Formula	Symmetry	System	Theory	Remark	Result
karrooite (MgTi2O5)	Cmcm	Ca substituting for Ti, 1 in 12	HSE06	doubtful: it includes the strain energy of another functional's geometry	ΔE_sub 7.54 eV
InGa₄Sb₅	I4̄	-	MACE-MPA-0 (machine-learned potential)	-	bulk elastic modulus 47 GPa